DFT results

r2SCAN+rVV10 run on bare W(110), reaction Ru(tmm)(CO)3 → Ru(tmm)(CO)2* + CO* (Ru(tmm)(CO)3 = tricarbonyl(trimethylenemethane)ruthenium) at a full inhibitor layer of (dimethylamino)trimethylsilane (bound by SiMe3(NMe2) → SiC5H14N* + ½ H2; 2.0 per nm²), 1.48 nm² cell (remark: the inhibitors move aside, over an unknown barrier) finished: Bader charge of the reacting Ru atom at the transition state = 0.72 e, Bader charge of the reacting C atom at the transition state = -0.14 e
DFT (r2SCAN) run on the Σ61 (650)[001] symmetric tilt grain boundary in fcc Al finished: largest interstitial site radius, taken to the nearest atomic centre rather than the atom's surface = 2.27 Å
RPBE//rev-vdW-DF2 run on the reaction CHCH2CHC* → CCH2CHC* + H* on Ru(0001) finished: energy barrier for the surface reaction from the adsorbed initial state = 0.24 eV
r2SCAN+rVV10 on rescaled r2SCAN geometries run on RuAl (ruthenium aluminide) in Pm-3m, neutral Va_{Ru}, reference state for the removed atom: pure Ru (remark: not checked against measurements) finished: ΔEf = 1.90 eV
DFT (PBEsol) run on Y-substituted anatase TiO2 with 2 Y on the Ti sublattice and 1 vacancy on the O sublattice per 12 f.u., lowest-energy configuration found, zero stress, space group P1, axes of the ideal anatase cell with a ≤ b (remark: not checked against measurements; the cell is polar, so this may be a frozen ferroelectric's response; includes local shifts around the defects) finished: ionic contribution to the polarization based on formal charges = 1.9 μC/cm²
r2SCAN+rVV10 run on a free-standing (100) film of 6 cation layers cut from polar orthorhombic (Pca21) HfO2, polar axis c, with 1 NH3 taken up on each face per 25 Å² cell (remark: not checked against measurements) finished: surface energy γ (mean of both faces, relative to the crystal and free NH3 at 0 K) = 1.10 J m⁻², relative energy ΔE taking the bulk m-phase (P21/c) and isolated NH3 at 0 K as zero = 332.8 meV per cation, E_rel of the parent crystal (reference: bulk monoclinic P21/c) = 44.8 meV per cation, mean NH3 uptake energy per molecule, relative to the adsorbate-free film (negative if downhill) = -1.404 eV
rev-vdW-DF2//r2SCAN+rVV10 run on β-Si3N4(0001) with 6.0 OH and 6.0 NH per nm², after replacing 6.0 OH per nm² by F, reaction OH(surface) + HF(g) → F(surface) + H2O(g), periodic surface cell, 1.50 nm² in area (remark: not checked against measurements; the starting surface has a lower form) finished: mean energy of reaction for building up this coverage from zero = -0.34 eV, mean energy of reaction for raising the coverage from 4.0 per nm² to this value = -0.33 eV
r2SCAN+rVV10 run on Pca2₁ ZrO2 with 3.12% La on cation sites and 1.56% F on anion sites, σ = 0, one Zr31LaO63F SQS supercell, coherent polarization reversal with polar/spacer layer exchange (remark: not checked against measurements) finished: ferroelectric switching barrier = 46.0 meV per formula unit, end-point energy difference of the switching path (final minus initial) at fixed dopant arrangement = 14.7 meV per formula unit, Ps = ΔP/2 along the c axis = 51.5 μC/cm²